DFT results

PbSeO3 (lead selenite) (P2_1/m, No. 11), free-standing 2D crystal, number of layers: 1 by LDA => cleaving energy 0.95 J/m²
Hf3TiC4 (P4/mmm, No. 123) by PBEsol => calculated E_g 0.00 eV
MoPI (P6_3mc, No. 186) by LDA (remark: doubtful: it includes the strain energy of another functional's geometry) => E_form -0.21 eV per atom
GdGaO3 (gadolinium orthogallate) (C2/m, No. 12) by PBEsol => total magnetic moment per atom 1.40 μB/atom